Computed values

The reaction Ru(EtCp)2 → C14H17Ru* + H* (by C-H scission; Ru(EtCp)2 = bis(ethylcyclopentadienyl)ruthenium) at a full inhibitor layer of (tert-butyl)(dimethylamino)dimethylsilane (bound by SiMe2(tBu)(NMe2) → SiC8H20N* + ½ H2; 1.9 per nm²), less one molecule per cell, on bare ruthenium(0001) (lateral cell area: 1.57 nm²) was studied in r2SCAN+rVV10 (remark: an unconfirmed saddle; the inhibitors move aside, over an unknown barrier), where its Bader partial charge on the reacting Ru atom in the transition-state structure equals 0.13 e, its Bader partial charge on the reacting C atom in the transition-state structure equals -0.30 e and its Bader partial charge on the reacting H atom in the transition-state structure equals -0.06 e.